compound, space group, theory, net moment [μB per atom]
ZrLiAs, "P63/mmc, no. 194", DFT-r2SCAN, 0.0